Cu2O in Pn-3m, no. 224, hydrogen in an interstitial position (H_i), net charge +1 e | DFT (r2SCAN) | Bader effective charge of an individual Cu atom at a distance of 5.6 Å from the defect center 0.55 e
hexagonal wurtzite ZnO(0001) surface hydroxylated with 5.6 bridge-bonded OH per nm², reaction O-ZnEt* → O-ZnH* + CH2=CH2 (β-hydride elimination; following O-H* + ZnEt2 → O-ZnEt* + C2H6; the grafted Zn is bonded to one O and one OH of the surface), 1.08 nm² surface cell | rev-vdW-DF2//r2SCAN+rVV10 (remark: not checked against measurements; the polar slab has an unscreened field) | reaction energy to the separated products 1.39 eV | ΔEr at the best site identified, products at infinite separation 1.13 eV | ΔE_rxn (adsorbed products, before desorption) 1.06 eV | desorption energy of the gas-phase product 0.33 eV
GaN (space group P6_3mc) doped with 6.1×10²⁰ cm⁻³ of Mg replacing 1.39% of the Ga atoms, neutral dopants in a periodic supercell, undoped r2SCAN lattice parameters, without SOC | TASK on r2SCAN geometries (remark: not checked against measurements) | distance of EF below the VB edge (undoped host, equal number of holes, jellium countercharge) 0.105 eV
zinc-blende GeSi, nitrogen dopant on a germanium site (NGe), ordered approximant, uncharged defects at 1 x 10^20/cm3, 1 unpaired e⁻ per defect, nitrogen relaxed out of the substitutional site | HSE06 (partly with r2SCAN force constants) + T-matrix and Boltzmann transport (remark: the same calculation in r2SCAN missed its lab check; leaves out scattering by the defect's spin or reorientation; from a small supercell, whose images affect the defect strongly; the real, disordered material conducts heat much less well) | phonon heat conductivity at a temperature of 200 K 66.9 W/m·K | phonon heat conductivity at a temperature of 400 K 39.5 W/m·K | phonon heat conductivity at a temperature of 600 K 30.1 W/m·K
polar Pca2₁ phase of ZrO2 with 6.25 cat.% Gd and compensating vacancies on 1.56% of O sites, (001) film, +1% biaxial strain, Zr30Gd2O63 SQS cell, homogeneous polarization switching via Pbcm with O crossing the cation planes | DFT (r2SCAN) (remark: not checked against measurements) | ΔEsw (switching barrier) 164.2 meV per formula unit | energy difference between the reversed and initial states at fixed dopant positions 14.6 meV per formula unit | switched charge density along c divided by two (Ps) 69.8 μC cm⁻²
GaN in P63mc, wurtzite structure, in shear on (0001) along [2-1-10], other stresses relaxed | DFT (r2SCAN) | strain energy at 1.4% shear strain 0.7 meV per atom | strain energy at 3.5% shear strain 4.2 meV per atom | strain energy at 7% shear strain 16.7 meV per atom | strain energy at 10.5% shear strain 37.3 meV per atom | strain energy at 14% shear strain 65.5 meV per atom | strain energy at 17.5% shear strain 100.6 meV per atom
bare (111) face of Pt, one impact of a neutral 6.8 eV Xe atom, 30° off-normal incidence, aimed along a line 2.00 Å from one top-layer Pt atom and 1.15 Å from another, substrate temperature 0 K, depths relative to the highest substrate atom, negative above it | r2SCAN molecular dynamics (remark: one trajectory, not a mean) | instantaneous projectile kinetic energy (t = 160.7 fs) 2.44 eV | instantaneous projectile kinetic energy (t = 190.7 fs) 2.91 eV | instantaneous projectile kinetic energy (t = 220.7 fs) 3.01 eV | instantaneous projectile kinetic energy (t = 280.7 fs) 2.95 eV | instantaneous projectile kinetic energy (t = 310.7 fs) 2.92 eV
production of SiH3⁻ plus Sn(SiH3)2 by dissociative attachment of a free electron to vapor-phase Sn(SiH3)3 | B2GP-PLYP-D3(BJ)//ωB97X-D3(BJ) (remark: not checked against measurements) | thermochemical onset at 0 K 0.74 eV
amorphous In-Ga-Zn oxide (In:Ga:Zn = 1:3:6), Zn atom (bonded to 4 O; 3.79 Å from the defect) at interstitial H (charge -1; as H on metal; nearest metals Ga at 1.6 Å, Zn at 2.1 Å, In at 2.7 Å, Zn at 3.2 Å and Ga at 3.3 Å) | DFT (r2SCAN) (remark: such values missed their lab check; a learned potential made the glass; usually not the lowest form at this charge; includes a lasting rearrangement of the glass) | ⁶⁷Zn NMR quadrupolar coupling parameter C_Q 23.3 MHz | quadrupolar asymmetry parameter ηQ 0.73
Te_W in free-standing monolayer 2H-WTe2 | dielectric-dependent range-separated hybrid r2SCAN (remark: such values missed their lab check) | (+/0) CTL above the VBM 0.34 eV | (+/0) CTL below the CBM 1.56 eV | (+1/0) charge transition level relative to the vacuum level -4.86 eV | (0/−) CTL above the VBM 1.12 eV | (0/−) CTL below the CBM 0.78 eV | (0/-1) charge transition level relative to the vacuum level -4.08 eV
polar Pca2₁ phase of HfO2 with 6.25 cat.% Lu and compensating vacancies on 1.56% of O sites, cell relaxed to zero stress, single Hf30Lu2O63 SQS, lowest-energy polarization inversion path found with no imposed uniformity, 32 f.u. | DFT (r2SCAN) (remark: not checked against measurements) | ΔEsw (switching barrier) 58.0 meV per formula unit
Si-doped (11-24)[1-100] symmetric tilt GB in hcp Ru, 0.65 nm² per solute atom | DFT-PBEsol (remark: only its sign in r2SCAN was checked against measurements) | ΔW_sep per solute atom (Rice-Wang), solute at the most stable site of either fracture surface, negative for embrittlement -0.87 eV
an isolated pair of neutral Na and Ta atoms, lowest electronic state found, classical scattering by the repulsive part of the potential, by centre-of-mass energy | scalar-relativistic r2SCAN (remark: not checked against measurements) | σm at 100 eV 3.60 Å² | σm at 300 eV 2.08 Å² | σm at 1000 eV 1.08 Å² | σm at 3000 eV 0.541 Å²
O vacancy with added 2 H near the interface of HfO2 on Si(001), 0.3 Å into the amorphous HfO2 from interface 1, the upper (001) face of Si against HfO2 | HISS (remark: one site in one model; shallow levels aren't counted; the passivant doesn't stay bonded at the defect; its depth differs with its charge) | thermodynamically stable charge state with the Fermi level at the Si valence band maximum 4 e | thermodynamically stable charge state for EF at the Si CBM 0.00 e
SiC(01-12) surface in P6_3mc, no. 186, 4H crystal, slab t = 16.5 Å, relaxation in the 1×1 surface unit cell, C/C termination from dividing one atomic plane between the two sides, Si 0.69 Å deeper than the top atom on one of the two faces | DFT (r2SCAN) (remark: may depend on the slab's thickness) | outward displacement from the ideal bulk position 0.16 Å | in-plane displacement from the bulk position 0.10 Å | q_Bader 2.79 e | closest Si-C contact 1.831 Å | magnetic moment on the atom 0.00 μB
gaseous SiHMeCl2⁺, doublet, cation of: dichloro(methyl)silane | ωB97X-D3(BJ) | zero-point energy EZP 1.272 eV | lowest harmonic frequency 137 cm^-1 | max. harmonic vib. freq. 3241 cm^-1
one K atom on a free-standing pristine MoSe2 monolayer with the trigonal prismatic 1H structure, as adsorbed, periodic sheet model with 81 atoms | r2SCAN+rVV10 (remark: the spin state depends on the k-mesh) | HOMO energy relative to the vacuum level on the atom's side -3.12 eV | LUMO level, with the atom-side vacuum level as zero -3.03 eV
the fourth intermediate in the aqueous cleavage of the Si-N bond of Si(NH2)2(OH)-NHSiH3 (a cluster model of silicon nitride) by HF with acetic acid, 3 further explicit waters, etchant at 1 mol/L, its parts already together, associative path; at this point: adduct | ωB97M-V/SMD//B3LYP-D4 | Wiberg bond index of the Si–N bond to the leaving group 0.46 | IAO atomic charge at the Si centre 1.81 e | IAO partial charge of the leaving nitrogen atom -0.94 e | Wiberg index of the Si–F bond just formed 0.50
amorphous In-Ga-Zn oxide (In:Ga:Zn = 1:1:2), Ga atom (neighbours O at 1.85, 1.86 and 1.88 Å; H at 1.70 Å; nearest metal Ga at 3.14 Å; 1.7 Å from the defect) at an O vacancy holding one H (charge +1; as H on metal; the missing O was bonded to 2 Ga and 1 Zn; nearest metals Ga at 1.8 Å, Ga at 2.1 Å, Ga at 3.2 Å, Zn at 3.4 Å and Zn at 3.4 Å) | DFT (r2SCAN) (remark: such values missed their lab check; a learned potential made the glass; includes a lasting rearrangement of the glass) | NQCC C_Q for Ga-71 16.2 MHz | quadrupolar asymmetry parameter ηQ 0.65
NbSi2 in P6422, (11-20) surface, outer planes as cut: NbSi2/Nb2Si2/Si2/NbSi2 at depths of 0.0/1.2/1.3/2.4 Å | r2SCAN+rVV10//rev-vdW-DF2 (remark: not checked against measurements) | E_surf 2.49 J m⁻²
D019 MoIr3, single-crystalline, (10-10) top surface, I ∥ [0001], specularity parameter p = 0 at all surfaces | r2SCAN + a Boltzmann size-effect model (remark: not checked against measurements; its bulk resistivity comes from a calculation that missed its lab check) | line resistivity at 295 K (5 nm CD, aspect ratio 1) 25.4 micro-ohm cm | line resistivity at 295 K (10 nm CD, aspect ratio 1) 20.1 micro-ohm cm | line resistivity at 295 K (20 nm CD, aspect ratio 1) 17.3 micro-ohm cm
the gas-phase oxidative addition RhCl(CO) + HCl → RhHCl2(CO) | transition-state theory with Eckart tunneling on PBE0-D3(BJ)//ωB97X-D3(BJ) (remark: the same calculation in ωB97M-V missed its lab check on rates; needs a change of spin, so may be far slower; may be far slower at low pressure; a path in another spin may be far faster) | decadic logarithm of the infinite-pressure rate coefficient in cm³ s⁻¹ molecule⁻¹ for the triplet route at 100 °C -16.9 | decadic logarithm of the infinite-pressure rate coefficient in cm³ s⁻¹ molecule⁻¹ for the triplet route at 200 °C -15.8 | decadic logarithm of the infinite-pressure rate coefficient in cm³ s⁻¹ molecule⁻¹ for the triplet route at 300 °C -15.0 | decadic logarithm of the infinite-pressure rate coefficient in cm³ s⁻¹ molecule⁻¹ for the triplet route at 400 °C -14.4
borophosphosilicate glass (BPSG) with 3 B and 2 P atoms per 14 Si atoms (Si28B6P4O75 cell), reaction B-O + HF → B-F + H-O of one molecule with one B-O bond, at one B–O–Si linkage of 134° chosen for a low-energy product, scissile bond 1.35 Å, 3 O around the attacked B, 1 B and 1 Si around the leaving O | rev-vdW-DF2 on r2SCAN+rVV10 geometries (remark: the same calculation in r2SCAN+rVV10 missed its lab check on reaction energies; the glass is a bond-switching model; the attacked bond doesn't fully break) | ΔEr with respect to the isolated gas molecule and the empty glass host (exothermic if < 0) -1.05 eV
HF adsorbate on a substrate-free WS2 monolayer, molecularly adsorbed at 0.72 per nm² | r2SCAN+rVV10 | adsorption-induced deformation energy of the surface 0.00 eV | E_def(adsorbate) 0.01 eV | ΔE_int of the deformed adsorbate and slab -0.16 eV | E_ads,nl (nonlocal dispersion part of the adsorption energy) -0.06 eV | change in zero-point energy upon adsorption 0.04 eV | harmonic wavenumber of the highest-frequency adsorbate mode 3881 cm^-1
alpha-quartz SiO2 in P3_221, no. 154, copper in an interstitial position (Cu_i), total spin moment of 1 μB in the 0 charge state and 0 μB in the -1 charge state, with a metastable structure in the -1 charge state | DD-r2SCAN (remark: one charge is never the lowest (negative U); such values missed their lab check) | luminescence band width at 0 K for capture of an electron by the defect with charge 0 0.68 eV | PL FWHM (0 K, hole capture, initial charge -1) 0.67 eV
aqueous conversion of [Hf(HO2)(OH)(H2O)5]²⁺ (distorted dodecahedral, singlet, ligand bound by 1 O and 1 OH, protonated at coordinated O) to [Hf(O2)(H2O)5]²⁺ (pentagonal bipyramidal, singlet, ligand bound by 2 O), balanced by liquid water; ligand, in any protonation state: peroxide | ωB97M-V/SMD//B3LYP-D4 with no outer waters (remark: not checked against measurements) | ΔG°(25 °C) 7.3 kJ mol⁻¹
diamond cubic Si, substitutional rhenium impurity (ReSi), charge: 0 e, spin state: S = 1/2, approximate point group: -42m (D2d) | hybrid DFT (HSE06) (remark: a mean over unlike nuclei or directions) | total spin population on the Re atoms 0.86 electrons | total spin population on the Si atoms 0.14 electrons
β-phase ZrF4(100) with a single added ZrF4 unit, reaction Zr* + 4 F* + 2 PMe3(g) → ZrF4(PMe3)2(g) at the added Zr atom (originally bonded to 6 F), 1.54 nm² surface cell | HSE06-D3(BJ)//r2SCAN+rVV10 (remark: not checked against measurements) | overall energy of reaction per atom etched 0.00 eV
ZrSi2 in Cmcm, no. 63, stoichiometric composition | r2SCAN + transition-state theory with r2SCAN vibrations (remark: this method missed its lab check on diffusion in compounds; a lower path may exist) | Arrhenius activation energy of the c-axis mass-transport diffusion coefficient of Si (not the tracer coefficient) at 300 °C 1.47 eV | lg D of Si parallel to c at 100 °C, mass-transport diffusivity rather than tracer diffusivity, D in cm² s⁻¹ -22.2 | lg D of Si parallel to c at 300 °C, mass-transport diffusivity rather than tracer diffusivity, D in cm² s⁻¹ -15.3 | lg D of Si parallel to c at 400 °C, mass-transport diffusivity rather than tracer diffusivity, D in cm² s⁻¹ -13.3 | c-axis diffusion prefactor D0 for net mass transport of Si (non-tracer) 0.004 cm²/s | Va of D_Si parallel to the c-axis (net-transport diffusivity, not tracer) 0.72 atomic volumes
beta-Ga2O3 in C2/m, no. 12, germanium dopant on a gallium site (GeGa), tetrahedral Ga position, defect charge +1, defect conc. 1E20/cm³, carrier–phonon scattering omitted, directional avg. | PBEsol (partly with r2SCAN force constants) + T-matrix and Boltzmann transport (remark: the same calculation in r2SCAN missed its lab check on dopants that give free carriers; the defect's scattering is probably a little low; probably a little high, from the phonon mesh) | decrease in the lattice contribution to the thermal conductivity at room temperature 2.5 % | thermal resistivity increment ΔW (300 K) 1.5 m K/kW
antipolar Pbca ZrO2 (100) slab in vacuum (3 cation layers), indices based on a 10.1 × 5.3 × 5.1 Å unit cell, bare surfaces | r2SCAN+rVV10 (remark: the same calculation in HSE06 missed its lab check; it may have no barrier to the lower form; only metastable; the k-mesh can miss a band edge) | ionisation energy I from bulk Ev at the face with higher E_vac 7.92 eV | ionisation energy from the bulk band edge (face with the lower vacuum level) 7.58 eV
SiMe3F adsorbed on bare Ir(111), coverage 0.98 per nm², intact | r2SCAN+rVV10 | net atoms-in-molecules (Bader) charge on the adsorbate -0.02 e | ΔΦ -0.88 eV